Calculated properties

Calculations on Mn3La4O12 (R-3) with DFT-r2SCAN yield a density of 6.70 g/cm³ and an E_coh of 6.05 eV per atom.

Calculations on ScTh2H6 (P-3m1) with r²SCAN+rVV10 yield a density of 7.82 g/cm³, an energy above the lowest-energy combination of other phases of 46 meV/atom, an E_coh of 4.05 eV per atom and a DOS at the Fermi level of 0.22 per eV per atom.

Calculations on InZn3Ba2 (Cm) with DFT-r2SCAN yield a density of 5.89 g/cm³, an energy above the lowest-energy combination of other phases of 60 meV/atom, an E_coh of 2.11 eV per atom and a DOS at the Fermi level of 0.78 per eV per atom.

Calculations on NiScSi (F-43m) with DFT-PBE yield a density of 4.44 g/cm³, an energy above the lowest-energy combination of other phases of 246 meV/atom, an E_coh of 5.13 eV per atom and a DOS at the Fermi level of 1.22 per eV per atom.

Calculations on AlNiSc (Imma) with DFT-r2SCAN yield a density of 4.71 g/cm³, an energy above the lowest-energy combination of other phases of 17 meV/atom, an E_coh of 4.71 eV per atom and a DOS at the Fermi level of 0.54 per eV per atom.

Calculations on Mn2BaP2 (I4/mmm) with DFT-r2SCAN yield a density of 4.82 g/cm³ and an E_coh of 4.10 eV per atom.

With DFT-r2SCAN, we obtain for c-BAs a density of 5.20 g/cm³, an energy above the lowest-energy combination of other phases of 19 meV/atom and an E_coh of 4.63 eV per atom. Measurements on it find a density of 5.22 g/cm³ (zincblende, 300 K).

With DFT-PBE, we obtain for TiCs2F6 (P-3m1) a density of 3.95 g/cm³, an energy above the lowest-energy combination of other phases of -75 meV/atom and an E_coh of 4.80 eV per atom. Measurements on TiCs2F6 (P-3m1) find a density of 4.1 g/cm³.

With r²SCAN+U, we obtain for Fe3O2F5 (Cc) a density of 4.35 g/cm³ and an energy above the lowest-energy combination of other phases of 25 meV/atom.

With r²SCAN+rVV10, we obtain for Eu2PO3N (P-1) a density of 6.85 g/cm³, an energy above the lowest-energy combination of other phases of 72 meV/atom and an E_coh of 5.68 eV per atom.

With r²SCAN+rVV10, we obtain for Cs2ThF6 (Fm-3m) a density of 4.98 g/cm³, an energy above the lowest-energy combination of other phases of 188 meV/atom and an E_coh of 5.20 eV per atom.

Calculations on Nb2Na3O4 (R-3m) with DFT-r2SCAN yield a density of 4.69 g/cm³, an energy above the lowest-energy combination of other phases of 58 meV/atom, an E_coh of 5.19 eV per atom and a DOS at the Fermi level of 0.04 per eV per atom.